GaAl6P7 (space group I-4m2)
functional: PET-OMat-S+D3(BJ) (machine-learned potential)
wavenumber of the lowest-lying optical phonon at the Brillouin zone centre (negative if imaginary): 71.27 cm^-1

IrCu2 (space group P-3m1)
functional: PET-OMat-S (machine-learned potential)
ΔE_f: 0.06 eV per atom